N on O's site next to interstitial F in alpha-quartz SiO2 (P3221) (charge +1, spin 1/2, about C1 symmetry, nucleus: F with 1 N at 1.33 Å, part of the defect, 1.33 Å from the atom with the most spin) was studied in PBEsol on HSE06 geometries (remark: in a test radical the isotropic part was over 25% off the all-electron value), where its ¹⁹F isotropic hyperfine interaction A_iso equals 72.7 MHz and its ¹⁹F axial hyperfine parameter (A∥ − a_iso)/2 equals 352 MHz.
A Si vacancy adjacent to interstitial F (V_Si–F_i) in 4H-carborundum (4H polytype, charge -1, spin 1, on the hexagonal site of Si, about Cs symmetry, nucleus: F with 1 C at 1.43 Å, part of the defect, 2.41 Å from the atom with the most spin) was studied in r²SCAN on HSE06 geometries (remark: in a test radical the isotropic part was over 25% off the all-electron value), where its ¹⁹F isotropic hyperfine interaction A_iso equals -31.0 MHz and its ¹⁹F axial hyperfine parameter (A∥ − a_iso)/2 equals -32.1 MHz.
Au on Si's site next to interstitial F in diamond cubic Si (Fd-3m) (charge -1, spin 1/2, about Cs symmetry, nucleus: F with 1 Si at 1.63 Å, part of the defect, 2.67 Å from the atom with the most spin) was studied in HSE06 (remark: sensitive to the k-mesh; rough, as it's sensitive to the k-mesh; in a test radical the isotropic part was over 25% off the all-electron value), where its ¹⁹F isotropic hyperfine interaction A_iso equals 64.2 MHz and its ¹⁹F axial hyperfine parameter (A∥ − a_iso)/2 equals 8.71 MHz.
A F-for-O substitution adjacent to interstitial F (F_O–F_i) in bixbyite diindium trioxide (Ia-3, #206) (charge +1, spin 1/2, about C1 symmetry, nucleus: F with 3 In at 2.12 to 2.28 Å and 1 F at 2.41 Å, part of the defect, 4.31 Å from the atom with the most spin) was studied in r²SCAN on HSE06 geometries (remark: in a test radical the isotropic part was over 25% off the all-electron value), where its ¹⁹F isotropic hyperfine interaction A_iso equals -2.16 MHz and its ¹⁹F axial hyperfine parameter (A∥ − a_iso)/2 equals 1.31 MHz.
F on O's site next to interstitial F in monoclinic HfO2 (P21/c) (charge -1, spin 1/2, on the O site with 3 Hf at a mean 2.08 Å, about C1 symmetry, nucleus: F with 3 Hf at 2.18 to 2.30 Å, 1 F at 2.23 Å and 1 O at 2.39 Å, part of the defect, 2.3 Å from the atom with the most spin) was studied in PBEsol on HSE06 geometries (remark: in a test radical the isotropic part was over 25% off the all-electron value), where its ¹⁹F isotropic hyperfine interaction A_iso equals 6.92 MHz and its ¹⁹F axial hyperfine parameter (A∥ − a_iso)/2 equals 5.32 MHz.